With hybrid DFT (HSE06), we obtain for hexagonal Hf1 Si2 (P6_222) an electronic density of states near the Fermi level (within about 0.2 eV) of 0.287 states/eV per atom.
With DFT (r2SCAN), we obtain for a (010) slab of monoclinic Al5 Co2 Rh2 Ru1 (Cm) (4.1 Å film) an average nearest-neighbor distance of 2.463 Å, a slab thickness between the outermost nuclei of 2.523 Å and a separation of the closest pair of atoms of 2.321 Å.
With hybrid DFT (HSE06), we obtain for a neutral vacant bismuth site (Va_Bi) (site 2 of 2) in orthorhombic Bi4 Sb1 Y5 (Immm) (30-atom cell) an electronic density of states near the Fermi level (within about 0.4 eV) of 0.181 states/eV per atom.
Calculations on monoclinic Ag4 Pt5 Ti3 (Cm) with DFT (LDA) (remark: doubtful: it includes the strain energy of another functional's geometry) yield a formation energy from the elements of -0.35 eV per atom.
Calculations on the (11-20) surface of BaCu2Se2 (P-3m1) (8.3 Å film) with PBEsol+D3 yield an E_vac − E_VBM of 3.40 eV.
Calculations on a (100) slab of monoclinic Fe1 Se2 Tl1 (C2/m) (15.4 Å film) with DFT (r2SCAN) (remark: not the ground state; doubtful) yield an electronic density of states near the Fermi level (within about 0.2 eV) of 0.660 states/eV per atom.
With DFT (r2SCAN), we obtain for monoclinic Au2 In3 P2 Sb3 (C2/m) an electronic density of states near the Fermi level (within about 0.4 eV) of 0.448 states/eV per atom.
With DFT (PBEsol), we obtain for substitutional chromium on the manganese site (Cr_Mn) in tetragonal As2 Mn1 Ni1 Sr1 (I-4m2) (1 in 5) an electronic density of states near the Fermi level (within about 0.4 eV) of 0.687 states/eV per atom, a near-EF spin polarization of 19.52 %, a total magnetization of the cell of 13.48 Bohr magnetons and a largest single-site spin moment (m_max) of 2.839 Bohr magnetons.
With DFT (PBEsol), we obtain for substitutional tin on the aluminum site (Sn_Al) (site 3 of 4) in monoclinic Al4 N1 P3 (Cm) (1 in 16) a substitution energy E_sub of 1.95 eV.
Calculations on a neutral vacant iodine site (Va_I) in hexagonal Cs1 I3 V1 (P6_3/mmc) (30-atom cell) with r2SCAN+D3(BJ) (remark: not the ground state) yield a calculated maximum gap around the Fermi energy of 1.150 eV and a calculated energy gap between occupied and unoccupied states of 1.150 eV.
With PET-OMat-S (machine-learned potential), we obtain for tetragonal Ba1 Ge2 In4 (P4_2/mnm) (remark: without LO-TO splitting) a maximum zone-center phonon frequency (no LO-TO splitting) of 139 cm-1.
With HISS, we obtain for a nanosheet of monoclinic Ca1 Cl6 Mn1 (C2) (2 layers) an average electron effective mass of 4.13 m0.
With r2SCAN+D3(BJ), we obtain for trigonal ordered Ga0.5Al0.5Se0.875S0.125 (P3m1) a cell parameter a of 3.726 Å and a lattice parameter c of 32.37 Å.
With DFT (r2SCAN), we obtain for orthorhombic Sc3 Se1 (Cmcm) an electronic density of states near the Fermi level (within about 0.4 eV) of 0.928 states/eV per atom, a VRH shear modulus G of 43.63 GPa, a Young's modulus E in the Hill approximation of 109.0 GPa, a ν_VRH of 0.249, an isotropic aggregate VP of 5.598 km/s and a transverse acoustic velocity vT in polycrystalline form of 3.235 km/s.
Calculations on Cd substituting for Al in MgAg6Al (P4/mmm) (1 in 4) with DFT (PBEsol) yield a substitution energy E_sub of 0.15 eV.
Calculations on a neutral selenium antisite on the silver site (Se_Ag) in monoclinic Ag1 Se3 Sr1 Y1 (C2/m) (36-atom cell, from the pure elements) with rMS-RPBEl (remark: doubtful: it includes the strain energy of another functional's geometry) yield a formation energy of 1.35 eV.